First-principles data

According to rev-vdW-DF2, the reaction Hf(cyclo[C(CH2)CHCHCHCH])(CH3O)(MeCp)(CH3)* → Hf(CH3O)(MeCp)(CH3)* + cyclo[C(CH2)CHCHCHCH]* on Si-terminated HfSi(210) (axes b < c < a) (remark: this method puts whole depositions too far uphill; an adsorbate's ring lies on the surface, and has nearly left its metal) has a reaction energy (each species adsorbed separately) of -0.92 eV.

According to transition-state theory on r²SCAN+rVV10, one NO molecule in phosphosilicate glass with one P to eight Si (modelled as Si32P4O74) (at one cell's bottleneck, in a ring of 6 Si, 2 P and 8 O atoms, centred 1.5 Å from the nearest atom of the undisturbed glass, closest contact N to O 2.16 Å) (remark: not checked against measurements; the glass is a bond-switching model; the search can miss sites where the gas takes an electron or reacts; uncertain by an order of magnitude or more; a real film may be far more permeable) has a log10 of the permeability in mol/(m s Pa) (that cell's, dilute gas, 25 °C) of -29.3, a log10 of the permeability in mol/(m s Pa) (that cell's, dilute gas, 200 °C) of -24.3, a log10 of the permeability in mol/(m s Pa) (that cell's, dilute gas, 400 °C) of -21.7 and a log10 of the permeability in mol/(m s Pa) (that cell's, dilute gas, 900 °C) of -18.9.